Calculated properties

compound  space group  functional  remark  mean distance from the Cr site to its 6 nearest neighbours [Å]
CoCrTe4  P21/c  PBEsol  doubtful  2.628